Simulation summary

r2SCAN meta-GGA run on rhombohedral CaGa₄NiRh₂ [R3̄m, rhombohedral] finished: avg. Bader charge (Ca) = 1.39 e, avg. Bader charge (Ni) = -0.17 e, avg. Bader charge (Rh) = -0.99 e, avg. Bader charge (Ga) = 0.19 e
r2SCAN meta-GGA run on orthorhombic Ni₅Sr₂Zn₅ [Pmmm, orthorhombic] finished: real part of the dielectric function at 633 nm = -7.9, imaginary part of the dielectric function at 633 nm = 12
r2SCAN+rVV10 shifted to the HSE06 gap run on monoclinic BiCdClSe₂ [C2/m, monoclinic] finished: long-wavelength index of refraction = 2.95, electronic part of the relative permittivity (εel) = 8.71, refractive index at 589 nm = 3.38, static electronic birefringence = 0.418, Δn(589 nm) = 0.655, photon energy at which the direct absorption coefficient reaches 1 μm⁻¹ = 2.51 eV
r2SCAN meta-GGA run on RaYbF5 [C2/c] finished: magnetization = 0.11 T
r2SCAN meta-GGA run on triclinic O₃RbTc [P1̄, triclinic] finished: hole eff. mass (2° from a) = 1.2 mₑ, hole effective mass at 6° from the b axis = 6.9 mₑ
r2SCAN shifted to the HSE06 gap run on Mg4ReN5 [I4] finished: no(589 nm) = 3.72, refractive index n in the crystallographic c direction at λ = 589 nm = 2.82
r2SCAN meta-GGA run on Mg16Al12Sn [Cm] finished: density of states at the Fermi level = 0.36 per eV per atom
r2SCAN meta-GGA run on orthorhombic Ga₃HfRu₄ [Pmmm, orthorhombic] finished: lightness in the CIE L*a*b* color space = 70, CIELAB red-green coordinate a* = -3, color parameter b* = -5, CIELAB chroma C* = 5
r2SCAN meta-GGA run on trigonal S₃ScSr₂ [P3̄m1, trigonal] finished: E_form = -2.26 eV atom⁻¹
r2SCAN meta-GGA run on tetragonal Ir₂TaTiY [I4̄m2, tetragonal] finished: electric field gradient (EFG) Vzz at yttrium nuclei = 3.68 ×10²¹ V/m², EFG asymmetry parameter η at the Y site = 0.00, electric field gradient (EFG) Vzz at titanium nuclei = 3.95 ×10²¹ V/m², EFG asymmetry parameter η at the Ti site = 0.00, magnitude of the Ti quadrupole coupling constant = 23.6 MHz, highest nuclear quadrupole resonance frequency of titanium = 5.06 MHz
r2SCAN+rVV10 run on monoclinic Ba₆F₃NP₂ [C2/m, monoclinic] finished: F 2p PDOS per atom integrated over occupied states = 5.7, DOS-weighted average of E − E_VBM over occupied F 2p states = -5.52 eV
r2SCAN+rVV10 run on orthorhombic Ca₃Ir [Cmcm, orthorhombic] (remark: metallic, and in good metals electrons carry most of the heat) finished: B/G ratio = 1.78, longitudinal sound velocity vL = 3.49 km/s, shear-wave speed cs = 1.98 km/s, mean sound speed = 2.20 km/s, Debye temperature TD = 214 K, amorphous limit of the lattice thermal conductivity = 0.44 W/mK
r2SCAN meta-GGA run on orthorhombic Ge₃La₂Li₂ [Cmcm, orthorhombic] finished: mean atoms-in-molecules (AIM) basin volume for Li = 3.6 Å³, mean atoms-in-molecules (AIM) basin volume for La = 24.3 Å³, mean atoms-in-molecules (AIM) basin volume for Ge = 32.2 Å³
r2SCAN+U run on orthorhombic O₈W₃ [Cmmm, orthorhombic] finished: mean atoms-in-molecules (AIM) basin volume for W = 9.1 Å³, mean atoms-in-molecules (AIM) basin volume for O = 12.4 Å³
r2SCAN meta-GGA run on monoclinic AlLa₈Mg₂ [C2/m, monoclinic] (remark: metallic, and in good metals electrons carry most of the heat) finished: B/G ratio = 2.13, longitudinal sound velocity vL = 3.12 km/s, shear-wave speed cs = 1.68 km/s, mean sound speed = 1.87 km/s, Debye temperature TD = 173 K, amorphous limit of the lattice thermal conductivity = 0.35 W/mK
r2SCAN meta-GGA run on DyCo4B [P6/mmm] finished: electric field gradient (EFG) Vzz at boron nuclei = -0.50 ×10²¹ V/m², EFG asymmetry parameter η at the B site = 0.44, magnitude of the B quadrupole coupling constant = 0.493 MHz, highest nuclear quadrupole resonance frequency of boron = 0.254 MHz